Calculated properties

Task: estimate the r2SCAN+SOC result for Ta substituting for Zr in ZrAgZnSn [Pmmm] (1 in 8).
Answer: density of states within about 0.4 eV of the Fermi energy 0.335 states/eV per atom

Q: What does HSE06 hybrid DFT give for neutral antisite tantalum on the silicon sublattice (site 1 of 2) in tetragonal ScSi₂TaO₈ [I4̄] (24-atom cell, μ_i = μ_i(pure element)) (remark: doubtful: it includes the strain energy of another functional's geometry)?
A: The formation energy is 1.86 eV.

Q: What does DFT (PBEsol) give for orthorhombic Cd₄HgS₄Te [Imm2]?
A: The lowest zone-center optical phonon frequency (negative if imaginary) is 27.39 cm⁻¹.

Q: What does DFT-LDA give for a neutral Cl-on-In antisite in TlCu2InCl6 [R-3] (40-atom cell) (remark: doubtful: the moment doesn't fit the electron count, so bands are partly filled on this k-mesh)?
A: The theoretical largest gap near E_F is 0.857 eV and the theoretical gap between the highest occupied and lowest unoccupied levels is 0.000 eV.

Task: estimate the GFN1-xTB (tight binding) result for a neutral germanium-site vacancy (site 7 of 9) in rhombohedral ordered Sn₀.₀₆₂₅Ge₀.₅₆₂₅Si₀.₃₇₅ [R3m] (cell size N_atoms = 48).
Answer: theoretical gap between the highest occupied and lowest unoccupied levels 0.000 eV

Task: estimate the LAK result for MgMoN2 [P63/mmc].
Answer: theoretical largest gap near E_F 0.874 eV and theoretical gap between the highest occupied and lowest unoccupied levels 0.874 eV

Task: estimate the HSE06 hybrid DFT result for trigonal BaAlAs₂O₈ [P3̄m1].
Answer: theoretical electronic band gap 0.00 eV

Q: What does MACE-MPA-0+D3(BJ) (machine-learned potential) give for tetragonal Hg₂GeSiP₄ [I4̄]?
A: The second-order elastic constant C44 is 36.26 GPa, the maximum zone-centre phonon frequency ω_max of the modelled cell is 423.8 cm⁻¹, the isotropic Poisson ratio (VRH) is 0.354, the isotropic aggregate V_P is 4.524 km s⁻¹, the transverse elastic wave velocity in the polycrystal is 2.148 km s⁻¹ and the θ_D from elastic constants is 258.6 K.

Task: estimate the HISS result for the (100) face of tetragonal NiHfAs₂ [P4/nmm] (9.5 Å thin film) (remark: doubtful: it includes the strain energy of another functional's geometry).
Answer: surface energy γ 1.49 J/m2

Q: What does RS-DDH give for a neutral boron-site vacancy in monoclinic MgB₂F₈ [C2/m] (cell size N_atoms = 33)?
A: The theoretical gap between the highest occupied and lowest unoccupied levels is 7.568 eV, the net spin magnetic moment per cell is 1 Bohr magnetons and the maximum site-projected spin moment is 0.522 Bohr magnetons.

Task: estimate the MS-B86bl result for the (100) face of tetragonal Pt₂AuGa₂ [P4/mbm] (7.4 Å thin film).
Answer: density of states within about 0.2 eV of the Fermi energy 0.334 states/eV per atom

Q: What does r2SCAN meta-GGA give for the (110) face of tetragonal Mg₄ScRh₅ [P4/mmm] (8.8 Å thin film)?
A: The work function Φ is 4.21 eV.

Q: What does r2SCAN meta-GGA give for the (100) surface of Ba2InO4 [I4/mmm] (10.5 Å film)?
A: The average nearest-neighbor distance is 2.262 angstrom, the film thickness (nucleus to nucleus) is 8.704 angstrom and the minimum atomic pair distance r_min is 2.098 angstrom.

Q: What does PET-OMat-S (machine-learned potential) give for TiFePt2 [I4/mmm] (remark: without LO-TO splitting)?
A: The highest Γ-point phonon frequency is 236 cm⁻¹.

Task: estimate the MACE-MPA-0 (machine-learned potential) result for Zr6N2O [Pnnm].
Answer: Hill-averaged shear modulus G_H 78.37 GPa, polycrystalline Young's modulus (Hill) 202.8 GPa, isotropic Poisson ratio (VRH) 0.294, isotropic aggregate V_P 6.304 km s⁻¹, transverse elastic wave velocity in the polycrystal 3.404 km s⁻¹ and θ_D from elastic constants 447.7 K

Q: What does r2SCAN meta-GGA give for platinum substituting for gold in orthorhombic Ca₅Au₂Sn [Fmmm] (1 in every 8 substituted)?
A: The length of lattice vector a is 11.21 angstrom, the length of lattice vector b is 11.24 angstrom, the c lattice constant is 14.70 angstrom, the ⟨d⟩ from the doped site to its 9 NNs is 3.040 angstrom and the change in average atomic volume is -0.653 %.

Q: What does r2SCAN meta-GGA give for the (100) face of tetragonal SrAgZnSi₂ [I4̄m2] (6.4 Å thin film)?
A: The density of states within about 0.2 eV of the Fermi energy is 0.419 states/eV per atom.

Task: estimate the rev-vdW-DF2 result for monoclinic Ge₂TeS₆ [C2/m].
Answer: average volume per atom 21.7 Å^3/atom

Q: What does DFT (PBEsol) give for the (100) face of monoclinic Al₃PAs₂ [C2] (5.9 Å thin film)?
A: The surface energy γ is 0.94 J/m2.

Task: estimate the DFT (PBEsol) result for a neutral scandium-site vacancy (3-fold site) in hexagonal Sc₄P₃Te [P6₃/mmc] (48-atom cell, μ_i = μ_i(pure element)) (remark: doubtful).
Answer: formation energy 4.14 eV

Task: estimate the r2SCAN+rVV10 result for trigonal SnBiSe [P3m1].
Answer: theoretical gap between the highest occupied and lowest unoccupied levels 0.157 eV

Q: What does HSE12s give for tetragonal TiVAl₂ [P4/mmm]?
A: The density of states within about 0.4 eV of the Fermi energy is 0.432 states/eV per atom.

Task: estimate the r2SCAN meta-GGA result for the (100) surface of ZrGaSe [P4/nmm] (5.5 Å film).
Answer: average nearest-neighbor distance 2.638 angstrom, film thickness (nucleus to nucleus) 3.894 angstrom and minimum atomic pair distance r_min 2.551 angstrom

Task: estimate the r2SCAN+SOC result for a neutral As-on-Se antisite (site 1 of 2) in Sc5AsSe4 [Immm] (30-atom cell).
Answer: density of states within about 0.4 eV of the Fermi energy 0.527 states/eV per atom

Q: What does MACE-MPA-0 (machine-learned potential) give for L12 NbAl₃?
A: The average volume per atom is 15.9 Å^3/atom.

Task: estimate the DFT (PBEsol) result for magnesium substituting for beryllium in tetragonal BeCdSn₂As₄ [I4̄2m] (1 in every 5 substituted).
Answer: energy of substitution -0.17 eV

Task: estimate the r2SCAN meta-GGA result for Se substituting for P in InGa3PAs3 [P3m1] (1 in 4).
Answer: theoretical largest gap near E_F 0.255 eV and theoretical gap between the highest occupied and lowest unoccupied levels 0.000 eV

Task: estimate the r2SCAN+rVV10 result for a neutral Al vacancy (site 5 of 5) in Ni2Al9 [P21/c] (44-atom cell).
Answer: density of states within about 0.4 eV of the Fermi energy 0.293 states/eV per atom

Q: What does r2SCAN meta-GGA give for the (100) face of monoclinic Ti₂Te₃ [C2/m] (12.0 Å thin film)?
A: The average nearest-neighbor distance is 2.740 angstrom, the film thickness (nucleus to nucleus) is 9.977 angstrom and the minimum atomic pair distance r_min is 2.640 angstrom.

Task: estimate the HSE06 hybrid DFT result for the (110) face of orthorhombic ordered Mg₀.₅Cd₀.₅S [Pmc2₁] (14.1 Å thin film).
Answer: ionization energy 6.83 eV

Task: estimate the r2SCAN meta-GGA result for lithium substituting for iron in tetragonal Fe₂B [I4/mcm] (1 in every 16 substituted).
Answer: density of states within about 0.4 eV of the Fermi energy 0.454 states/eV per atom, spin polarization ratio near the Fermi energy -33.87 %, net spin magnetic moment per cell 32.86 Bohr magnetons and maximum site-projected spin moment 2.400 Bohr magnetons

Q: What does DFT (PBEsol) give for tin substituting for arsenic in triclinic Ag₂AlAsS₄ [P1] (1 in every 4 substituted)?
A: The length of lattice vector a is 5.152 angstrom, the length of lattice vector b is 5.926 angstrom, the c lattice constant is 6.507 angstrom, the ⟨d⟩ from the doped site to its 4 NNs is 2.574 angstrom and the change in average atomic volume is 2.084 %.